DFT results

formula, symmetry, case, method, remark, result
tetragonal PtCoW6, P4/mmm, -, MACE-MPA-0 (machine-learned potential), -, formation energy 0.11 eV atom⁻¹
rhombohedral In5NP4, R3m, -, MACE-MPA-0 (machine-learned potential), -, isotropic shear modulus μ (Hill approximation) 28.46 GPa; Hill-averaged Young's modulus 75.36 GPa; c11 113.7 GPa; c12 50.77 GPa; c13 45.90 GPa; c33 129.6 GPa
monoclinic In2B3As2Sb3, Cm, -, PET-OMat-S (machine-learned potential), -, formation energy 0.23 eV atom⁻¹
cubic lead hafnate, Pm-3m, -, CHGNet 0.3.0 (machine-learned potential), -, isotropic shear modulus μ (Hill approximation) 59.95 GPa; Hill-averaged Young's modulus 160.9 GPa; c11 289.9 GPa; c12 109.5 GPa; c44 45.35 GPa; νH 0.342
tetragonal MoCrO6, P4212, -, SevenNet-0 (machine-learned potential), without LO-TO splitting, highest optical phonon frequency at Γ 1046 1/cm
trigonal Ni2PtMn3Sb3, P3m1, -3% biaxial strain in the (0001) plane, GGA-PBE, -, DOS within ~0.2 eV of EF 0.227 states/eV per atom; spin polarization near the Fermi level 87.04 %; highest spin moment of any atom 3.647 μ_B
monoclinic NbW2TiO8, P2/m, -, GGA-PBEsol, -, DOS within ~0.4 eV of EF 0.485 states/eV per atom
rhombohedral AlGa3PAs3, R3m, +1% biaxial strain in the (0001) plane, GFN1-xTB (tight binding), -, ΔE vs. the undeformed cell 1.806 meV atom⁻¹; mean in-plane normal stress in the tension-positive convention 1.241 GPa